Computed values

Q: What does r²SCAN with spin-orbit coupling give for Cu1 In2 Li1 Te4 (I-4)?
A: The single-axis share of the spin texture at the conduction band minimum in r²SCAN is 50 %, the r2SCAN overall share of conduction-band-edge spins along a single axis is 50 % and the valence-band-edge valley splitting calculated with r²SCAN is 0.000 meV.